DFT results

## Ba2CrSbO6 [Fm-3m, No. 225], +1.5% (111) biaxial strain, out-of-plane dimension fixed
hybrid DFT (HSE06) results
computed band gap Eg: 2.61 eV

## ordered BeSnP1.5As0.5 [C2, No. 5], (001)-plane biaxial strain: -1.2%
hybrid DFT (HSE06) results
computed band gap Eg: 1.50 eV

## KNa2PO4 [I-42m]
DD-RSH-CAM results
computed band gap Eg: 9.12 eV

## Ag2CdI4 [P-42m, No. 111]
hybrid DFT (HSE06) results
computed band gap Eg: 2.86 eV

## CaMnCr4Se8 [F-43m, No. 216], +0.5% strain applied along the [111] axis
PBEsol+DMFT results
computed band gap Eg: 1.18 eV

## ordered Al0.5In0.5O [I4mm, No. 107]
HISS results
computed band gap Eg: 3.83 eV

## Zn3Cd2In2S8 [F222, No. 22]
r²SCAN0 results
computed band gap Eg: 3.27 eV

## YAl3N4 [I-42m, No. 121], at the lattice parameters of YGa3N4
DFT (LDA) results
computed band gap Eg: 2.41 eV

## AgAlSiSe4 [I-4, No. 82], -1% strain applied along the [001] axis
HISS results
computed band gap Eg: 3.34 eV

## MgTe [R3m, No. 160]
DFT (r2SCAN) results
computed band gap Eg: 3.14 eV
experiment: MgTe (phase not stated): band gap 3.6 eV

## LiTaN2 [I-42d]
GW (G0W0@r²SCAN) results
computed band gap Eg: 3.00 eV

## SrMgPO4F [C2/c, No. 15]
PBEsol0 results
computed band gap Eg: 8.17 eV

## CaThI6 [C2/m]
DD-r²SCANH+SOC results
computed band gap Eg: 4.33 eV

## stannite-type CuMn2InSe4 [I-42m], -0.75% biaxial strain in the (001) plane
AM05 results
computed band gap Eg: 0.86 eV

## CSi3 [P2/m, No. 10]
DFT-PBEsol results
computed band gap Eg: 0.00 eV

## ordered AlAs0.5Sb0.5 [R3m, No. 160]
DFT-PBEsol results
computed band gap Eg: 0.44 eV